DFT results

Task: estimate the r2SCAN result for ScPtGa in P-62m.
Answer: formation energy -1.16 eV/atom

Task: estimate the PBEsol result for Zr2Si in I4/mcm (remark: doubtful: two programs disagree under PBEsol).
Answer: electron-phonon coupling constant λ 0.191

Q: What does PBEsol give for SrCu2GaSn in Imm2 (on the lattice of SrAg2GaSn)?
A: The lowest optical phonon at the zone centre (negative if imaginary) is 50.84 cm⁻¹.

Task: estimate the r2SCAN result for Ge5Si2C in Cmm2 (at 4 GPa).
Answer: lattice constant a 7.406 Å, lattice constant b 7.458 Å, lattice constant c 5.251 Å, density 4.939 g/cm³, mean distance to the nearest neighbour 2.147 Å and shortest distance from C to its first shell of neighbours 1.981 Å

Task: estimate the SevenNet-l3i5 (machine-learned potential) result for NdPdGa6 in P4/mmm.
Answer: elastic constant C44 9.76 GPa, Poisson's ratio (Hill average) 0.435, longitudinal speed of sound in a polycrystal 3.522 km/s, transverse speed of sound in a polycrystal 1.198 km/s and elastic Debye temperature 151.1 K

Task: estimate the SevenNet-0 (machine-learned potential) result for Pb6SnSe7 in I4/mmm.
Answer: formation energy -0.55 eV/atom

Q: What does HSE06 give for In2CuGa3O6 in C2/m?
A: The density of states within about 0.4 eV of the Fermi level is 0.161 states/eV per atom and the energy of mixing from CuGaO2 and InGaO2 in the R-3m structure is 112.6 meV/atom.

Task: estimate the HSE06 result for KBC in P-6m2.
Answer: calculated smallest direct gap 1.624 eV